DFT results

According to r2SCAN+rVV10, C17H16BrNO3S in P-1 has a mean Bader charge (C) of 0.07 e, a mean Bader charge (H) of 0.06 e, a mean Bader charge (O) of -1.29 e, a mean Bader charge (N) of -1.43 e, a mean Bader charge (S) of 3.17 e and a mean Bader charge (Br) of -0.09 e.

According to DFT-r2SCAN, LuHS in P$\bar{6}$m2 has a mean Bader charge (Lu) of 1.92 e, a mean Bader charge (H) of -0.61 e and a mean Bader charge (S) of -1.31 e.

According to DFT-r2SCAN, SrCuAs$_{2}$ in Cmcm has a mean Bader charge (Sr) of 1.43 e, a mean Bader charge (Cu) of 0.08 e and a mean Bader charge (As) of -0.76 e.

At the r2SCAN+U level, Na2CaNiF6 in P21/c shows a mean Bader charge (Na) of 0.91 e, a mean Bader charge (Ca) of 1.66 e, a mean Bader charge (Ni) of 1.49 e and a mean Bader charge (F) of -0.83 e.

According to DFT-r2SCAN, TiNbRu$_{2}$ in P4/mmm has a mean Bader charge (Ti) of 1.45 e, a mean Bader charge (Nb) of 1.09 e and a mean Bader charge (Ru) of -1.27 e.

At the r2SCAN+rVV10 level, ULa2K2Se6 in C2/m shows a mean Bader charge (K) of 0.82 e, a mean Bader charge (La) of 1.85 e, a mean Bader charge (U) of 2.01 e and a mean Bader charge (Se) of -1.22 e.

At the DFT-r2SCAN level, Sr3CaMg4 in P4/mmm shows a mean Bader charge (Sr) of 1.14 e, a mean Bader charge (Ca) of 1.20 e and a mean Bader charge (Mg) of -1.15 e.

According to r2SCAN+U+rVV10, BaMnCl$_{5}$ in Cc has a mean Bader charge (Ba) of 1.66 e, a mean Bader charge (Mn) of 1.59 e and a mean Bader charge (Cl) of -0.65 e.